First-principles data

| compound | space group | system | theory | result |
|---|---|---|---|---|
| ZnGa2GeN4 | Pmn21 | temperature: 300, grain: 20, mass of: Ga, mass: 28.1 | Boltzmann equation in r2SCAN, with Ga's mass set to 28.1 | relative coherence contribution to the lattice thermal conductivity at 300 K (BTE, r2SCAN, one element's mass changed) 0.23 %; Γ$_{4ph}$/Γ$_{total}$ of heat-carrying phonons at 300 K (r2SCAN, BTE, mass of one element changed) 2.9 %; κ-weighted median phonon MFP at 300 K with mass substitution on one element (Boltzmann transport, r2SCAN meta-GGA) 698.7 nm; κ$_{ph}$,a (300 K, r2SCAN BTE, modified mass for one atomic species) 72.70 W m⁻¹ K⁻¹; r2SCAN lattice thermal conductivity κ$_{lat}$ in the b direction at 300 K from the Boltzmann transport equation with one element's mass altered 67.06 W m⁻¹ K⁻¹; lattice thermal conductivity along the c axis at 300 K (BTE, r2SCAN, one element's mass modified) 77.97 W m⁻¹ K⁻¹ |
| Sr$_2$CuO$_2$Br | #166 | - | BSE on r2SCAN | X-ray linear dichroism (XLD) at the oxygen K edge 1.60 Mb; E$_{CBM}$ − E$_{peak}$ for the first O K-edge XANES peak (BSE) 1.4 eV |